{"formula": "Bi3SbTe6", "sg": "Pm", "xc": "DFT-LDA", "remark": "doubtful: it includes the strain energy of another functional's geometry", "formation energy [eV/atom]": -0.18}
{"formula": "nickel thallium sulfide (Ni2TlS2)", "sg": "I4/mmm", "xc": "DFT (PBE)", "remark": "doubtful: it includes the strain energy of another functional's geometry", "formation energy [eV/atom]": -0.30}
{"formula": "zirconium titanium nitride (ZrTi4N5)", "sg": "Immm", "xc": "PET-MAD-S 1.6 (machine-learned potential)", "formation energy [eV/atom]": -1.95}
{"formula": "YRe2SiC", "sg": "Cmcm", "xc": "RPBE", "formation energy [eV/atom]": -0.48}
{"formula": "V3MoO8", "sg": "Immm", "xc": "WC", "remark": "doubtful: it includes the strain energy of another functional's geometry", "formation energy [eV/atom]": -2.27}
{"formula": "Sc2Pt3Si2", "sg": "Pbam", "xc": "SevenNet-0 (machine-learned potential)", "formation energy [eV/atom]": -1.20}
{"formula": "TaSiC2", "sg": "P63mc", "xc": "PET-MAD-S 1.6 (machine-learned potential)", "formation energy [eV/atom]": -0.04}
{"formula": "barium nickel arsenide (BaNi2As2)", "sg": "C2/m", "xc": "DFT (PBE)", "formation energy [eV/atom]": -0.63}
{"formula": "Ge2BiSb3Te8", "sg": "Pm", "xc": "rev-vdW-DF2", "formation energy [eV/atom]": -0.13}
{"formula": "indium gallium antimonide (In4GaSb5)", "sg": "R3m", "xc": "DFT-LDA", "formation energy [eV/atom]": -0.09}
{"formula": "BaSrZnWO6", "sg": "F-43m", "xc": "DFT (PBEsol)", "formation energy [eV/atom]": -2.55}
{"formula": "hafnium titanium nitride (Hf3Ti2N5)", "sg": "C2/m", "xc": "r2SCAN meta-GGA", "remark": "doubtful: it includes the strain energy of another functional's geometry", "formation energy [eV/atom]": -1.89}
{"formula": "TiZrGeSi3", "sg": "C222", "xc": "DFT (PBE)", "remark": "doubtful: it includes the strain energy of another functional's geometry", "formation energy [eV/atom]": -0.49}
{"formula": "CsKNO8I", "sg": "I-4m2", "xc": "DFT (PBE)", "remark": "doubtful", "formation energy [eV/atom]": -0.34}
{"formula": "tungsten titanium oxide (WTiO4)", "sg": "Pmmm", "xc": "DFT (PBE)", "formation energy [eV/atom]": -2.52}
{"formula": "ZnCdSiGeO6", "sg": "R3", "xc": "RPBE", "remark": "doubtful: it includes the strain energy of another functional's geometry", "formation energy [eV/atom]": -1.39}
{"formula": "ScSbSe2Te", "sg": "R3m", "case": "two-dimensional crystal, thickness 1 layer", "xc": "DFT-LDA", "formation energy [eV/atom]": -0.79}
{"formula": "TiSnSe4", "sg": "C2/m", "case": "sheet, 1 layer", "xc": "r²SCAN+rVV10", "remark": "doubtful: it includes the strain energy of another functional's geometry", "formation energy [eV/atom]": -0.74}
{"formula": "FeW3 intermetallic", "sg": "Fm-3m", "xc": "DFT (PBEsol)", "formation energy [eV/atom]": 0.16}
{"formula": "Si5C", "sg": "I-4m2", "xc": "DFT-LDA", "remark": "doubtful: it includes the strain energy of another functional's geometry", "formation energy [eV/atom]": 0.25}
{"formula": "sodium manganese oxide (Na14Mn2O9)", "sg": "P-3", "xc": "r2SCAN meta-GGA", "remark": "doubtful: it includes the strain energy of another functional's geometry", "formation energy [eV/atom]": -1.53}
{"formula": "aluminum zirconium titanium oxide (Al4ZrTiO10)", "sg": "Amm2", "xc": "DFT-LDA", "formation energy [eV/atom]": -3.40}
{"formula": "BaTl2 intermetallic", "sg": "P63/mmc", "xc": "PET-OMat-S (machine-learned potential)", "formation energy [eV/atom]": -0.40}
{"formula": "SnGeSb4Te8", "sg": "Cm", "case": "two-dimensional crystal, thickness 1 layer", "xc": "PBE+D3(BJ)", "formation energy [eV/atom]": -0.07}